Calculated properties

formula & system & method & remark & result \\
\hline
amorphous SiO2 with 4.1 OH groups/nm² & I atom (bonded to Hf; I-Hf 2.82 Å; one of 2 alike) of intact adsorbed HfI4, coverage 0.69 per nm² & r2SCAN ΔSCF on r2SCAN+rVV10 geometries & not checked against measurements; one small patch, and a learned potential made the glass; the surface is metastable, as it has a lower form & ΔE_B(I 3d5/2) relative to Hf-bonded I in HfI4 gas -2.10 eV; I 3d5/2 XPS shift due to initial-state effects, relative to Hf-bound I in HfI4 vapor -1.37 eV; screening term in ΔE_B(I 3d5/2) relative to Hf-bound I in HfI4(g) -0.73 eV \\
clean RuAl(110) & I atom (bonded to 2 Ru and Al of the surface) of reacted SiH2I2 (split into SiH (on Ru), H (on Ru), I (on Ru) and I (on Al and Ru)), coverage 1.00 per nm² & PBEsol ΔSCF on r2SCAN+rVV10 geometries & not checked against measurements; other products may be lower & ΔE_B(I 3d5/2) relative to Si-bonded I in SiH2I2 gas with the surface's pre-adsorption work function added -2.23 eV \\
(0001) face of beta-Si3N4 bearing 6.0 NH2 and 6.0 NH species per square nanometre & I atom (in H2ISi; bonded to Si) of the adsorbed product of the step N-H* + SiH2I2 → N-SiH2I* + HI, coverage 0.67 per nm² & HSE06 ΔSCF on r2SCAN+rVV10 geometries & not checked against measurements; the product may have lower forms & ΔE_B(I 3d5/2) relative to Si-bonded I in SiH2I2 gas -2.15 eV \\
clean surface of InGaZnO4 in the amorphous phase & I atom (bonded to Si, and to In of the surface) of intact adsorbed SiH2I2, coverage 0.86 per nm² & PBEsol ΔSCF on r2SCAN+rVV10 geometries & not checked against measurements; one small patch, and a learned potential made the glass; at best metastable, as a reacted form is lower & ΔE_B(I 3d5/2) relative to Si-bonded I in SiH2I2 gas -0.45 eV \\